transition-state theory on optB88-vdW//r2SCAN+rVV10 run on amorphous HfO2 with 6.7 OH per nm², (cyclopentadienyl)tris(dimethylamido)hafnium adsorbed on a full inhibitor layer of pyrrole (bound by pyrrole + OH* → C4H4N* + H2O; 3.3 per nm²), less one molecule per cell,, 1.19 nm² cell, gas at 10 Pa (remark: not checked against measurements; one patch of a glass that a learned potential made; with estimated vibrations) finished: log10 of the equilibrium fractional coverage by the intact molecule, ignoring reactions (250 °C) = -0.4